- single gas-phase pair of neutral Co and Ba atoms, lowest electronic state found, relative to the separate atoms: scalar-relativistic MP2 (remark: not checked against measurements) interaction energy (0.45 Å apart) 3051.6 eV, interaction energy (0.5 Å apart) 2173.3 eV, interaction energy (0.6 Å apart) 1180.8 eV, interaction energy (0.7 Å apart) 691.4 eV, interaction energy (0.8 Å apart) 411.7 eV, interaction energy (0.9 Å apart) 243.4 eV
- single gas-phase pair of neutral P and Ir atoms, lowest electronic state found, relative to the separate atoms: scalar-relativistic r2SCAN (remark: not checked against measurements) interaction energy (0.6 Å apart) 895.3 eV, interaction energy (0.7 Å apart) 528.5 eV, interaction energy (0.8 Å apart) 321.9 eV
- single gas-phase pair of neutral Si and Pt atoms, lowest electronic state found, relative to the separate atoms: scalar-relativistic Hartree-Fock (remark: not checked against measurements) interaction energy (0.6 Å apart) 867.1 eV, interaction energy (0.7 Å apart) 513.8 eV, interaction energy (0.8 Å apart) 316.8 eV
- an isolated pair of neutral H and Ba atoms, lowest electronic state found, relative to the separate atoms: scalar-relativistic ωB97M-V (remark: not checked against measurements) interaction energy (0.05 Å apart) 10382.4 eV, interaction energy (0.07 Å apart) 6479.0 eV, interaction energy (0.1 Å apart) 3761.4 eV, interaction energy (0.125 Å apart) 2612.6 eV, interaction energy (0.15 Å apart) 1920.1 eV, interaction energy (0.2 Å apart) 1154.0 eV
- single gas-phase pair of neutral B and Cl atoms, lowest electronic state found, relative to the separate atoms: scalar-relativistic Hartree-Fock (remark: not checked against measurements) interaction energy (0.3 Å apart) 927.8 eV, interaction energy (0.35 Å apart) 646.0 eV, interaction energy (0.4 Å apart) 461.8 eV, interaction energy (0.45 Å apart) 339.4 eV, interaction energy (0.5 Å apart) 256.6 eV, interaction energy (0.6 Å apart) 158.6 eV
- single gas-phase pair of neutral V and Cs atoms, lowest electronic state found, relative to the separate atoms: scalar-relativistic LDA (remark: not checked against measurements) interaction energy (2.2 Å apart) 0.114 eV, interaction energy (2.4 Å apart) -0.643 eV, interaction energy (2.6 Å apart) -0.892 eV, interaction energy (2.8 Å apart) -1.022 eV
- single gas-phase pair of neutral Ne and K atoms, lowest electronic state found, relative to the separate atoms: scalar-relativistic r2SCAN (remark: not checked against measurements) interaction energy (0.125 Å apart) 9671.2 eV, interaction energy (0.15 Å apart) 7105.0 eV, interaction energy (0.2 Å apart) 4147.0 eV, interaction energy (0.25 Å apart) 2602.4 eV, interaction energy (0.3 Å apart) 1739.8 eV, interaction energy (0.35 Å apart) 1231.1 eV
- single gas-phase pair of neutral F and S atoms, lowest electronic state found, relative to the separate atoms: scalar-relativistic Hartree-Fock (remark: not checked against measurements) interaction energy (0.8 Å apart) 73.13 eV, interaction energy (0.9 Å apart) 39.10 eV, interaction energy (1 Å apart) 20.17 eV, interaction energy (1.1 Å apart) 9.617 eV, interaction energy (1.2 Å apart) 3.794 eV, interaction energy (1.3 Å apart) 0.683 eV
- single gas-phase pair of neutral Al and Se atoms, lowest electronic state found, relative to the separate atoms: scalar-relativistic Hartree-Fock (remark: not checked against measurements) interaction energy (0.2 Å apart) 8436.2 eV, interaction energy (0.25 Å apart) 5287.8 eV, interaction energy (0.3 Å apart) 3455.4 eV, interaction energy (0.35 Å apart) 2339.3 eV, interaction energy (0.4 Å apart) 1646.8 eV, interaction energy (0.45 Å apart) 1203.1 eV
- single gas-phase pair of neutral Kr and Au atoms, lowest electronic state found, relative to the separate atoms: scalar-relativistic Hartree-Fock (remark: not checked against measurements) interaction energy (2.4 Å apart) 1.235 eV, interaction energy (2.6 Å apart) 0.742 eV, interaction energy (2.8 Å apart) 0.460 eV, interaction energy (3 Å apart) 0.289 eV
- single gas-phase pair of neutral Sr and Ag atoms, lowest electronic state found, relative to the separate atoms: scalar-relativistic MP2 (remark: not checked against measurements) interaction energy (0.45 Å apart) 3603.9 eV, interaction energy (0.5 Å apart) 2607.8 eV, interaction energy (0.6 Å apart) 1483.1 eV, interaction energy (0.7 Å apart) 894.3 eV, interaction energy (0.8 Å apart) 542.1 eV, interaction energy (0.9 Å apart) 327.4 eV
- single gas-phase pair of neutral O and Nb atoms, lowest electronic state found, relative to the separate atoms: scalar-relativistic LDA (remark: not checked against measurements) interaction energy (0.45 Å apart) 903.5 eV, interaction energy (0.5 Å apart) 671.0 eV, interaction energy (0.6 Å apart) 380.3 eV, interaction energy (0.7 Å apart) 212.3 eV, interaction energy (0.8 Å apart) 116.1 eV, interaction energy (0.9 Å apart) 62.19 eV
- single gas-phase pair of neutral I and W atoms, lowest electronic state found, relative to the separate atoms: scalar-relativistic Hartree-Fock (remark: not checked against measurements) interaction energy (0.9 Å apart) 493.4 eV, interaction energy (1 Å apart) 319.0 eV, interaction energy (1.1 Å apart) 210.9 eV
- single gas-phase pair of neutral V and Co atoms, lowest electronic state found, relative to the separate atoms: scalar-relativistic Hartree-Fock (remark: not checked against measurements) interaction energy (1.8 Å apart) 4.784 eV
- single gas-phase pair of neutral Sr and Nb atoms, lowest electronic state found, relative to the separate atoms: scalar-relativistic LDA (remark: not checked against measurements) interaction energy (0.7 Å apart) 764.3 eV, interaction energy (0.8 Å apart) 480.6 eV, interaction energy (0.9 Å apart) 307.3 eV, interaction energy (1 Å apart) 197.4 eV, interaction energy (1.1 Å apart) 128.0 eV, interaction energy (1.2 Å apart) 83.30 eV
- single gas-phase pair of neutral He and Hg atoms, lowest electronic state found, relative to the separate atoms: scalar-relativistic ωB97M-V (remark: not checked against measurements) interaction energy (1.4 Å apart) 5.878 eV, interaction energy (1.5 Å apart) 4.243 eV, interaction energy (1.6 Å apart) 3.098 eV, interaction energy (1.8 Å apart) 1.687 eV, interaction energy (2 Å apart) 0.927 eV, interaction energy (2.2 Å apart) 0.506 eV
- single gas-phase pair of neutral Hg and Bi atoms, lowest electronic state found, relative to the separate atoms: scalar-relativistic Hartree-Fock (remark: not checked against measurements; lacks spin-orbit coupling, which matters here) interaction energy (2 Å apart) 7.973 eV, interaction energy (2.2 Å apart) 3.979 eV, interaction energy (2.4 Å apart) 1.993 eV, interaction energy (2.6 Å apart) 1.062 eV, interaction energy (2.8 Å apart) 0.621 eV, interaction energy (3 Å apart) 0.398 eV
- single gas-phase pair of neutral Cr and Ta atoms, lowest electronic state found, relative to the separate atoms: scalar-relativistic r2SCAN (remark: not checked against measurements) interaction energy (0.3 Å apart) 9699.2 eV, interaction energy (0.35 Å apart) 6451.9 eV, interaction energy (0.4 Å apart) 4380.1 eV, interaction energy (0.45 Å apart) 3041.8 eV, interaction energy (0.5 Å apart) 2168.4 eV, interaction energy (0.6 Å apart) 1169.9 eV
- single gas-phase pair of neutral Al and Sr atoms, lowest electronic state found, relative to the separate atoms: scalar-relativistic MP2 (remark: not checked against measurements) interaction energy (0.25 Å apart) 5795.2 eV, interaction energy (0.3 Å apart) 3774.6 eV, interaction energy (0.35 Å apart) 2582.6 eV, interaction energy (0.4 Å apart) 1848.6 eV, interaction energy (0.45 Å apart) 1370.6 eV, interaction energy (0.5 Å apart) 1030.0 eV
- single gas-phase pair of neutral Cl and Ga atoms, lowest electronic state found, relative to the separate atoms: scalar-relativistic MP2 (remark: not checked against measurements) interaction energy (0.5 Å apart) 1030.0 eV, interaction energy (0.6 Å apart) 562.0 eV, interaction energy (0.7 Å apart) 315.7 eV, interaction energy (0.8 Å apart) 189.1 eV, interaction energy (0.9 Å apart) 119.4 eV, interaction energy (1 Å apart) 77.35 eV
- single gas-phase pair of neutral Hg and Tl atoms, lowest electronic state found, relative to the separate atoms: scalar-relativistic r2SCAN (remark: not checked against measurements; lacks spin-orbit coupling, which matters here) interaction energy (2 Å apart) 5.689 eV, interaction energy (2.2 Å apart) 2.115 eV, interaction energy (2.4 Å apart) 0.594 eV, interaction energy (2.6 Å apart) -0.022 eV, interaction energy (2.8 Å apart) -0.240 eV
- single gas-phase pair of neutral Kr and Ru atoms, lowest electronic state found, relative to the separate atoms: scalar-relativistic MP2 (remark: not checked against measurements; less sure, as one determinant describes the pair poorly) interaction energy (2.2 Å apart) 0.973 eV
- single gas-phase pair of neutral Tc and I atoms, lowest electronic state found, relative to the separate atoms: scalar-relativistic ωB97M-V (remark: not checked against measurements) interaction energy (0.35 Å apart) 8708.0 eV, interaction energy (0.4 Å apart) 5999.1 eV, interaction energy (0.45 Å apart) 4327.2 eV, interaction energy (0.5 Å apart) 3221.6 eV, interaction energy (0.6 Å apart) 1846.5 eV, interaction energy (0.7 Å apart) 1067.2 eV
- single gas-phase pair of neutral Al and Zr atoms, lowest electronic state found, relative to the separate atoms: scalar-relativistic MP2 (remark: not checked against measurements; less sure, as one determinant describes the pair poorly) interaction energy (1.5 Å apart) 13.37 eV, interaction energy (1.6 Å apart) 8.708 eV, interaction energy (1.8 Å apart) 3.410 eV
- single gas-phase pair of neutral Li and O atoms, lowest electronic state found, relative to the separate atoms: scalar-relativistic LDA (remark: not checked against measurements) interaction energy (0.25 Å apart) 394.7 eV, interaction energy (0.3 Å apart) 257.7 eV, interaction energy (0.35 Å apart) 173.8 eV, interaction energy (0.4 Å apart) 120.9 eV, interaction energy (0.45 Å apart) 86.65 eV, interaction energy (0.5 Å apart) 64.04 eV
- single gas-phase pair of neutral K and Ru atoms, lowest electronic state found, relative to the separate atoms: scalar-relativistic LDA (remark: not checked against measurements) interaction energy (0.25 Å apart) 8823.5 eV, interaction energy (0.3 Å apart) 5859.5 eV, interaction energy (0.35 Å apart) 4028.9 eV, interaction energy (0.4 Å apart) 2792.3 eV, interaction energy (0.45 Å apart) 2001.9 eV, interaction energy (0.5 Å apart) 1475.1 eV
- single gas-phase pair of neutral Li and Cs atoms, lowest electronic state found, relative to the separate atoms: scalar-relativistic ωB97M-V (remark: not checked against measurements) interaction energy (0.35 Å apart) 963.6 eV, interaction energy (0.4 Å apart) 700.8 eV, interaction energy (0.45 Å apart) 525.9 eV, interaction energy (0.5 Å apart) 403.1 eV, interaction energy (0.6 Å apart) 245.1 eV, interaction energy (0.7 Å apart) 153.8 eV
- single gas-phase pair of neutral He and Sr atoms, lowest electronic state found, relative to the separate atoms: scalar-relativistic MP2 (remark: not checked against measurements) interaction energy (1.3 Å apart) 9.061 eV, interaction energy (1.4 Å apart) 6.407 eV, interaction energy (1.5 Å apart) 4.543 eV, interaction energy (1.6 Å apart) 3.247 eV, interaction energy (1.8 Å apart) 1.741 eV, interaction energy (2 Å apart) 1.030 eV
- single gas-phase pair of neutral Cr and Ge atoms, lowest electronic state found, relative to the separate atoms: scalar-relativistic ωB97M-V (remark: not checked against measurements) interaction energy (0.6 Å apart) 680.1 eV, interaction energy (0.7 Å apart) 404.8 eV, interaction energy (0.8 Å apart) 252.8 eV, interaction energy (0.9 Å apart) 159.4 eV, interaction energy (1 Å apart) 100.7 eV, interaction energy (1.1 Å apart) 64.13 eV
- an isolated pair of neutral Si atoms, lowest electronic state found, relative to the separate atoms: scalar-relativistic LDA (remark: not checked against measurements) interaction energy (1.5 Å apart) 3.276 eV, interaction energy (1.6 Å apart) 0.430 eV, interaction energy (1.8 Å apart) -2.503 eV, interaction energy (2 Å apart) -3.824 eV
- an isolated pair of neutral Nb and Rh atoms, lowest electronic state found, relative to the separate atoms: scalar-relativistic MP2 (remark: not checked against measurements; far from CCSD(T), as second order isn't enough) interaction energy (1.4 Å apart) 17.34 eV, interaction energy (1.5 Å apart) 6.759 eV
- an isolated pair of neutral O and As atoms, lowest electronic state found, relative to the separate atoms: scalar-relativistic MP2 (remark: not checked against measurements) interaction energy (0.45 Å apart) 733.2 eV, interaction energy (0.5 Å apart) 535.7 eV, interaction energy (0.6 Å apart) 304.6 eV, interaction energy (0.7 Å apart) 183.0 eV, interaction energy (0.8 Å apart) 109.8 eV, interaction energy (0.9 Å apart) 62.39 eV